Task: estimate the r2SCAN result for trigonal In6N5As in #157 (uniaxially strained by -2.4% along [11-20], zero transverse strain).
Answer: calculated band gap Eg 0.0 eV

Q: What does AM05 give for cubic In2CoSn in #216?
A: The calculated band gap Eg is 0.0 eV.

Q: What does r2SCAN give for tetragonal Co2AgNi in #123?
A: The calculated band gap Eg is 0.0 eV.

Task: estimate the HSE06+D3 result for monoclinic In3GaSe3S in #8 (+2% equibiaxial strain in (100)).
Answer: calculated band gap Eg 1.0 eV

Q: What does HSE06+D3(BJ) give for monoclinic HfTaNb2S8 in #12 (+1% equibiaxial strain in (100))?
A: The calculated band gap Eg is 0.0 eV.

Q: What does HSE06 give for monoclinic Pd2SeS3 in #4 (-1.6% equibiaxial strain in (001))?
A: The calculated band gap Eg is 1.1 eV.

Task: estimate the HISS result for trigonal PbGeSi in #164.
Answer: calculated band gap Eg 0.0 eV

Task: estimate the HSEsol result for Cd5S2Se2Te in P1 (Cm order with 58% unlike pairs).
Answer: calculated band gap Eg 0.0 eV

Task: estimate the PBEsol result for K2AuCuSe2 in C2/m.
Answer: calculated band gap Eg 1.2 eV

Q: What does HSEsol give for tetragonal In3GaSb4 in #121 (+2% uniaxial strain parallel to [110]) (remark: doubtful: the gap is so narrow that the bands may be crossed or inverted)?
A: The calculated band gap Eg is 0.1 eV.

Task: estimate the GW (G₀W₀@HSE06) result for monoclinic Mg2MoO4 in #15.
Answer: calculated band gap Eg 2.7 eV

Task: estimate the LAK result for TiPtSi2 in Pmmm (-3% uniaxial strain along [010], other dimensions held).
Answer: calculated band gap Eg 0.0 eV

Q: What does LDA give for monoclinic Ti5TeS3 in #8?
A: The calculated band gap Eg is 0.0 eV.

When MgTiO3 (geikielite, R-3) is measured, the band gap is 3.7 eV.
Task: estimate the HSE06 result for tetragonal MgTiO3 in #99.
Answer: calculated band gap Eg 4.7 eV

Task: estimate the HSE06+D3(BJ) result for C7H8Se in P21.
Answer: calculated band gap Eg 4.2 eV

Task: estimate the sX-LDA result for rhombohedral Na3VTe4 in #160 (at 3 GPa).
Answer: calculated band gap Eg 0.6 eV